the reaction Mo(CH2CHCH2)Cp(CO)2(g) + 3 chd(g) → Mo(s) + 3 C6H6(g) + 8/3 CH3CHCH2(g) + 2 CO(g) (chd: 1,3-cyclohexadiene) was studied in optB88-vdW//rev-vdW-DF2 (remark: this method missed its lab check, putting depositions too far uphill), where its ΔE_elec of reaction equals -0.16 eV, its free energy change of the reaction at 200 °C, 1 bar of each gas equals -3.14 eV, its free energy change of the reaction at 300 °C, 1 bar of each gas equals -3.72 eV and its free energy change of the reaction at 400 °C, 1 bar of each gas equals -4.29 eV.

Within rev-vdW-DF2, the reaction Ru(acac)3(g) + 3/2 Si2H6(g) → Ru(s) + 3 SiH3OC(CH3)(CHC(CH3)(O))(g) (acac: acetylacetonate) (remark: this method missed its lab check, putting depositions too far uphill) is found to have a ΔE_elec of reaction of -1.79 eV, a free energy change of the reaction at 200 °C, 1 bar of each gas of -2.24 eV, a free energy change of the reaction at 300 °C, 1 bar of each gas of -2.34 eV and a free energy change of the reaction at 400 °C, 1 bar of each gas of -2.44 eV.